RbInSeS (space group P2/m) was studied in DFT (LDA) (remark: doubtful: it includes the strain energy of another functional's geometry), where its excess enthalpy over a mechanical mixture of R-3m RbInS2 and R-3m RbInSe2 equals 13.44 meV atom⁻¹.